Simulation summary

compound, symmetry, method, result
AgNi(SO4)F, P-1, r²SCAN+U, "electrons per atom (filled shells, O 2p) 4.9; band centre from the valence band top (filled shells, O 2p) -4.06 eV; electrons per atom (filled shells, F 2p) 5.7; band centre from the valence band top (filled shells, F 2p) -4.24 eV"
Au2Be, "I4/mmm, No. 139", DFT (r2SCAN), "electrons per atom (filled shells, Au 5d) 9.6; band centre from the Fermi level (filled shells, Au 5d) -5.19 eV"
CoIn2O6Sn, "R3, No. 146", r²SCAN+U, "electrons per atom (filled shells, Co 3d) 7.2; band centre from the valence band top (filled shells, Co 3d) -2.33 eV; electrons per atom (filled shells, In 5s) 0.6; band centre from the valence band top (filled shells, In 5s) -5.33 eV; electrons per atom (filled shells, In 5p) 0.7; band centre from the valence band top (filled shells, In 5p) -3.66 eV"
Ti2Ru, I4/mmm, DFT (r2SCAN), "electrons per atom (filled shells, Ti 3d) 2.9; band centre from the Fermi level (filled shells, Ti 3d) -1.54 eV; electrons per atom (filled shells, Ru 4d) 7.4; band centre from the Fermi level (filled shells, Ru 4d) -2.74 eV"
Br5RbTl4, "Immm, No. 71", r²SCAN+rVV10, "electrons per atom (filled shells, Rb 4p) 6.0; band centre from the valence band top (filled shells, Rb 4p) -9.96 eV; electrons per atom (filled shells, Tl 6s) 2.0; band centre from the valence band top (filled shells, Tl 6s) -3.81 eV; electrons per atom (filled shells, Tl 6p) 0.8; electrons per atom (filled shells, Br 4p) 5.4"
KSb2O4H2Te2, R-3, DFT (r2SCAN), "electrons per atom (filled shells, K 3p) 6.0; band centre from the valence band top (filled shells, K 3p) -14.01 eV; electrons per atom (filled shells, Sb 5s) 1.5; band centre from the valence band top (filled shells, Sb 5s) -7.82 eV; electrons per atom (filled shells, Sb 5p) 1.6; band centre from the valence band top (filled shells, Sb 5p) -5.13 eV"
BaSrCl2F2, P4mm, DFT (r2SCAN), "electrons per atom (filled shells, Ba 5p) 6.0; band centre from the valence band top (filled shells, Ba 5p) -9.67 eV; electrons per atom (filled shells, Cl 3p) 5.8; band centre from the valence band top (filled shells, Cl 3p) -0.75 eV; electrons per atom (filled shells, F 2p) 5.8; band centre from the valence band top (filled shells, F 2p) -2.34 eV"
Cs2Sb2Ti, "Ibam, No. 72", r²SCAN+rVV10, "electrons per atom (filled shells, Sb 5p) 4.2; band centre from the valence band top (filled shells, Sb 5p) -1.71 eV"
InGeWO6, P42nm, r²SCAN+U, "electrons per atom (filled shells, Ge 4p) 0.9; band centre from the valence band top (filled shells, Ge 4p) -5.73 eV; electrons per atom (filled shells, W 5d) 3.2; band centre from the valence band top (filled shells, W 5d) -4.29 eV; electrons per atom (filled shells, O 2p) 4.9; band centre from the valence band top (filled shells, O 2p) -3.67 eV"
Cl8H2IrTl, "P-1, No. 2", r²SCAN+rVV10, "electrons per atom (filled shells, Tl 6s) 1.2; band centre from the valence band top (filled shells, Tl 6s) -6.50 eV; electrons per atom (filled shells, Tl 6p) 1.2; electrons per atom (filled shells, Ir 5d) 7.4; band centre from the valence band top (filled shells, Ir 5d) -2.61 eV; electrons per atom (filled shells, H 1s) 0.5"
Ac2MnSnO6, C2/m, r²SCAN+U, "electrons per atom (filled shells, Sn 5s) 0.6; band centre from the valence band top (filled shells, Sn 5s) -7.88 eV; electrons per atom (filled shells, Sn 5p) 0.8; band centre from the valence band top (filled shells, Sn 5p) -5.37 eV; electrons per atom (filled shells, O 2p) 4.9; band centre from the valence band top (filled shells, O 2p) -3.61 eV"
Mg8NiSn2, Immm, DFT (r2SCAN), "electrons per atom (filled shells, Ni 3d) 9.1; band centre from the Fermi level (filled shells, Ni 3d) -1.68 eV; electrons per atom (filled shells, Sn 5s) 1.8; band centre from the Fermi level (filled shells, Sn 5s) -7.69 eV; electrons per atom (filled shells, Sn 5p) 4.4; band centre from the Fermi level (filled shells, Sn 5p) -2.85 eV"